First-principles data

Mn₂Fe₅Co (R3m, #160), (112̄0)-oriented surface, thickness t = 4.8 Å
functional: GGA-PBEsol
remark: doubtful
surface energy γ: 3.11 J m-2

2H-niobium ditelluride, neutral vacant Nb site (Va_{Nb}), 24-atom supercell
functional: mBEEF
D(E) averaged from about 0.4 eV below to about 0.4 eV above EF: 0.582 states/eV per atom